Calculated properties

Formula & Symmetry & Method & γ$_{surf}$ [J/m²] \\
\hline
Ti$_{4}$GeSi$_{3}$(012) surface & P2$_{1}$/m & DFT (r2SCAN) & 1.74 \\
orthorhombic SrSnO$_{3}$(010) surface & Pnma & DFT (r2SCAN) & 1.33 \\